Calculated properties

## TiO$_2$ (#92), at p = 4.5 GPa
DFT (PBE) results
enthalpy with the Fd$\bar{3}$m phase taken as zero: -164.3 meV per atom